Simulation summary

crystal	space group	system	functional	remark	surface energy [J/m²]	experiment
PbCl2-type ThS2	Pnma	(001) surface, 4.3 Å film	LDA	doubtful: it includes the strain energy of another functional's geometry	0.46	-
palladium	Fm-3m	(111) surface plane, 4.5-Å-thick slab	PBE	doubtful: it includes the strain energy of another functional's geometry	1.41	Pd (fcc, Fm-3m): mean surface energy = 2.1 J/m²
NbNiSi (niobium nickel silicide)	P4₂/mmc	(101) surface plane, 9.9-Å-thick slab	AM05	doubtful: it includes the strain energy of another functional's geometry	1.82	-
MgZnSe₂ (magnesium zinc selenide)	R3m	(11-20) surface plane, 12.4-Å-thick slab	r²SCAN	-	0.46	-
hcp copper	-	(0001) surface plane, 6.2-Å-thick slab	PBE	-	1.31	Cu (Fm-3m): mean surface energy = 1.7 J/m² (approximate, solid-vapour)
Ge₂BiSbTe₅	Cm	(010) surface plane, 6.2-Å-thick slab	PBE	-	0.08	-
AlZr₂N MAX phase	-	(10-10) surface plane, 8.5-Å-thick slab	PBEsol	doubtful: it includes the strain energy of another functional's geometry	2.46	-
Al₂Ti₄CN	P-3m1	(10-10) surface plane, 5.3-Å-thick slab	PBE	-	2.34	-
Pt₂GeSi	P2₁/m	(010) surface plane, 3.6-Å-thick slab	PBE	doubtful: it includes the strain energy of another functional's geometry	0.86	-
TiCd intermetallic	P4/nmm	(100) surface plane, 8.6-Å-thick slab	PBEsol	-	1.39	-
LuRu₂Si₂ (lutetium ruthenium silicide)	I4/mmm	(100) surface plane, 8.3-Å-thick slab	PBEsol	doubtful: it includes the strain energy of another functional's geometry	2.47	-
diaspore-type HGaO₂	-	(010) surface plane, 4.5-Å-thick slab	PBEsol	-	1.25	-
C11b niobium disilicide	-	(001) surface plane, 8.2-Å-thick slab	PBE	doubtful: it includes the strain energy of another functional's geometry	1.79	-
zinc-blende magnesia	-	(110) surface plane, 6.4-Å-thick slab	rigid-ion Morse (force field)	-	1.28	MgO (phase not stated): surface energy = 1.2 J/m² (single crystal, 77 K, approximate mean effective surface energy to initiate cleavage, pre-cracked and tested at -196 C, double-cantilever beam cleavage)
HfZr2N3	P-3m1	(10-10) surface, 11.1 Å film	r2SCAN+SOC	doubtful: it includes the strain energy of another functional's geometry	2.54	-
rock-salt tin(II) selenide	Fm-3m	(110) surface plane, 10.5-Å-thick slab	PBEsol	-	0.47	-
AlLiPI	R3m	(11-20) surface plane, 6.3-Å-thick slab	MACE-MPA-0 (machine-learned potential)	doubtful: the cells may differ in a second way, such as a distortion that only some of them made, so their differences needn't come from the stated change	-0.16	-
B2 AlPd	Pm-3m	(110) surface plane, 10.9-Å-thick slab	LDA (VWN)	doubtful: it includes the strain energy of another functional's geometry	1.52	-
HfTiB₂ (hafnium titanium boride)	Pmn2₁	(100) surface plane, 4.7-Å-thick slab	PBEsol	-	3.18	-
wurtzite gallium(III) phosphide	-	(10-10) surface plane, 10.1-Å-thick slab	PET-OMAD-S (machine-learned potential)	-	0.75	GaP (zinc-blende, F-43m): surface energy = 1.9 J/m² ((110) face)
Cu3Al	P21/m	(010) surface, 8.1 Å film	PBE+D3	doubtful: it includes the strain energy of another functional's geometry	2.16	-
AlIn₂Sb₂As	Imm2	(100) surface plane, 4.4-Å-thick slab	r2SCAN+D3(BJ)	doubtful: it includes the strain energy of another functional's geometry	0.53	-
Sn₄As₃ (tin arsenide)	R-3m	(10-11) surface plane, 3.5-Å-thick slab	r²SCAN	doubtful: it includes the strain energy of another functional's geometry	0.56	-
InC (indium carbide)	P6₃/mmc	(0001) surface plane, 10.0-Å-thick slab	PET-MAD-S 1.6 (machine-learned potential)	-	0.51	-
Mg₄Sb₂O	I4/mmm	(001) surface plane, 21.6-Å-thick slab	PBEsol	-	0.52	-
CSi3	P3m1	(11-20) surface, 5.1 Å film	RPBE	doubtful: it includes the strain energy of another functional's geometry	0.78	-
dibarium nitride	R-3m	(10-11) surface plane, 10.1-Å-thick slab	r2SCAN+D3(BJ)	doubtful: it includes the strain energy of another functional's geometry	0.35	-
MgZnO₂ (magnesium zinc oxide)	C2/m	(010) surface plane, 4.5-Å-thick slab	RPBE	doubtful: it includes the strain energy of another functional's geometry	1.95	-
Ca4AsSbO	I4mm	(100) surface, 11.4 Å film	SevenNet-0+D3(BJ) (machine-learned potential)	-	0.90	-
dicalcium nitride	R-3m	(11-20) surface plane, 7.1-Å-thick slab	r²SCAN	doubtful: it includes the strain energy of another functional's geometry	0.91	-
Cu2GaAlO4	P-3m1	(10-10) surface, 5.0 Å film	r²SCAN	doubtful: it includes the strain energy of another functional's geometry	0.97	-
GeSiC	C2/m	(010) surface, 6.9 Å film	SevenNet-0 (machine-learned potential)	-	0.54	-